| formula | case | functional | remark | IP [eV] |
|---|---|---|---|---|
| MoS₂ | free-standing 2D crystal, in-plane strain: +2.4%, biaxial | DFT-LDA | - | 5.8 |
| ordered GaSe₀.₅S₀.₅ | free-standing 2D crystal, in-plane strain: +4.5%, biaxial | DFT (PBEsol) | doubtful | 5.8 |
| BiBr₆In | free-standing 2D crystal, in-plane strain: +1.2%, biaxial | DFT (PBE) | - | 7.1 |
| BiSb₃Se₃Te₃ | free-standing 2D crystal, +2% in-plane uniaxial strain perpendicular to the shortest lattice vector | PBE+D3(BJ) | doubtful | 5.6 |
| S₂Zr | free-standing 2D crystal | DFT (PBEsol) | - | 6.4 |
| PtSSe | free-standing 2D crystal, in-plane strain: +4.8%, biaxial | DFT-LDA | doubtful | 6.2 |
| BiInSTe₂ | free-standing 2D crystal | DFT-LDA | doubtful | 6.2 |
| GaIn₅Se₂Te₄ | free-standing 2D crystal, in-plane strain: +1%, biaxial | DFT (PBE) | - | 5.5 |
| BiIn3Se3Te3 | sheet | DFT (PBEsol) | doubtful | 5.5 |
| Sn2NBr | sheet | PW91 | - | 5.5 |
| ordered W₀.₅Mo₀.₅Se₂ | free-standing 2D crystal | DFT (PBE) | - | 5.2 |
| ordered BiBr₁.₅I₁.₅ | free-standing 2D crystal, +1.2% in-plane uniaxial strain perpendicular to the shortest lattice vector | HSE06@PBE | doubtful | 7.3 |